Computed values

We ran hybrid DFT (HSE06) on a (100) film of TaWO4 (about 8 Å thick ({001} on the underlying tetragonal axes)) and found that its theoretical bandgap energy is 0.0 eV.
When a neutral B vacancy in GaBP2 in Pmc21 (32-atom cell, from the pure elements) is calculated with MS1 (remark: doubtful: it includes the strain energy of another functional's geometry), the E_f is 3.5 eV.
We ran r2SCAN+D3(BJ) on a neutral vacancy on the oxygen sublattice (V_O) (site 4 of 4) in CdZn₆O₇ in Imm2 (28 atoms per supercell, pure elements as reference) and found that its E_f is 3.0 eV.
When Y₃Pt₂Ni in P4/mmm is calculated with hybrid DFT (HSE06), the density of states N(E) averaged over approximately EF ± 0.4 eV is 0.470 states/eV per atom, the Voigt–Reuss–Hill shear modulus is 43.15 GPa, the Hill-averaged Young's modulus is 113.8 GPa, the elastic stiffness constant C11 is 175.8 GPa, the elastic stiffness constant C12 is 66.33 GPa and the elastic stiffness constant C13 is 69.30 GPa.
We ran DD-RSH-CAM on Y₃CuGeS₇ in P6₃ and found that its theoretical widest DOS gap near the Fermi level EF is 3.235 eV and its theoretical HOMO-LUMO gap is 3.235 eV. In the lab, it shows a band gap of 2.12 eV (hexagonal, approximate).
When the (001) surface of CaAuAl2 in Cmcm (14.0 Å film) is calculated with hybrid DFT (HSE06), the density of states N(E) averaged over approximately EF ± 0.2 eV is 0.469 states/eV per atom.
When LaYSeS in R3m is calculated with hybrid DFT (HSE06), the theoretical bandgap energy is 0.0 eV.
We ran BEEF-vdW on La₆Sb₅Se in C2/m (remark: doubtful) and found that its density of states N(E) averaged over approximately EF ± 0.4 eV is 0.303 states/eV per atom.